[DFT (r2SCAN)] CaPb7Zr4Ti4O24 (space group Fmm2), (110) surface: specific surface energy = 0.90 J m-2
[DFT (r2SCAN)] ZrReSi (space group Pnma): average volume per atom = 16.4 A^3/atom